r2SCAN+rVV10 run on monoclinic Ba1 S4 Sn3 (space group Cm) finished: E_form = -0.99 eV atom⁻¹
HSE run on tetragonal As1 Au3 S4 (space group I-42m) finished: calculated energy gap = 0.00 eV